DFT results

Formula  System  Theory  Remark  ⁷¹Ga quadrupole coupling C_Q (eQV_zz/h) [MHz]
amorphous 2:2:1 indium-gallium-zinc oxide  Ga atom (bonded to 5 O; 2.66 Å from the defect) at interstitial H (charge +1; as a hydroxyl; nearest metals Zn at 2.4 Å, In at 2.4 Å, Zn at 2.6 Å, Ga at 2.7 Å and Zn at 2.9 Å)  LAK on r2SCAN geometries  such values missed their lab check; a learned potential made the glass  17.7